AgCd₂GaS₄ in Pmn2₁, #31, gallium antisite on the cadmium site (GaCd); HSE06 (remark: further charges may be stable); transition level ε(+1/0) measured from the VBM 2.19 eV; transition level ε(+1/0) measured down from the CBM 0.03 eV
tetragonal rutile O₂Sn, fluorine–zinc complex (FO–ZnSn); r²SCAN; transition level ε(0/-1) measured from the VBM 0.26 eV
tetragonal SrSnO3 in I4/mcm, interstitial O; HSE06 (remark: further charges may be stable); transition level ε(+1/0) measured from the VBM 0.37 eV; transition level ε(+1/0) measured down from the CBM 3.11 eV; transition level ε(0/-2) measured from the VBM 3.10 eV; transition level ε(0/-2) measured down from the CBM 0.37 eV
zinc-blende AsB, arsenic–arsenic complex (AsB–AsB); r²SCAN; transition level ε(+3/+2) measured from the VBM 0.04 eV; transition level ε(+2/+1) measured from the VBM 0.42 eV; transition level ε(+1/0) measured from the VBM 0.71 eV
O₂SSeSr₂Zn₂ in P3m1, #156, iron substituting for zinc (FeZn), Wyckoff 1c, x = 2/3, y = 1/3, z = 0.26; r²SCAN with HSE06 band edges; transition level ε(+1/0) measured from the VBM 1.17 eV; transition level ε(+1/0) measured down from the CBM 1.93 eV; transition level ε(0/-1) measured from the VBM 3.01 eV; transition level ε(0/-1) measured down from the CBM 0.09 eV
4H-CSi, phosphorus–hydrogen complex (P_C–Hᵢ); HSE06; transition level ε(+2/0) measured from the VBM 1.14 eV; transition level ε(+2/0) measured down from the CBM 2.00 eV
θ-Al2O3 in C2/m, vacancy of Al next to a vacancy of O; HSE06; transition level ε(-1/-2) measured from the VBM 5.30 eV; transition level ε(-1/-2) measured down from the CBM 1.26 eV; transition level ε(-2/-3) measured from the VBM 5.62 eV; transition level ε(-2/-3) measured down from the CBM 0.95 eV
delafossite CuO₂Rh in R3̄m, #166, hydrogen interstitial (Hᵢ); DD-RSH-CAM (remark: further charges may be stable); transition level ε(+1/0) measured from the VBM 0.68 eV; transition level ε(+1/0) measured down from the CBM 1.91 eV
Ag2PSe3 in P212121, O on Se's site, site 4a at 0.24 0.2 0.79; HSE06; transition level ε(0/-2) measured from the VBM 1.49 eV; transition level ε(0/-2) measured down from the CBM 0.38 eV
Cu₂RbS₄V in Ama2, #40, molybdenum substituting for vanadium (Mo_V); HSE06 (remark: further charges may be stable); transition level ε(+1/0) measured from the VBM 1.10 eV; transition level ε(+1/0) measured down from the CBM 1.04 eV
Cu₃S₈Ta₂Tl₃ in C2, #5, sulfur vacancy (VS), 4c site (0.17, 1.0, 0.93); DD-RSH-CAM (remark: further charges may be stable); transition level ε(+2/+1) measured from the VBM 0.83 eV; transition level ε(+2/+1) measured down from the CBM 2.27 eV; transition level ε(+1/0) measured from the VBM 1.53 eV; transition level ε(+1/0) measured down from the CBM 1.57 eV; transition level ε(0/-1) measured from the VBM 2.81 eV; transition level ε(0/-1) measured down from the CBM 0.29 eV
C₃O₉Y₂ in I2₁3, #199, calcium substituting for yttrium (CaY); HSE06 (remark: further charges may be stable); transition level ε(0/-1) measured from the VBM 1.05 eV; transition level ε(0/-1) measured down from the CBM 6.68 eV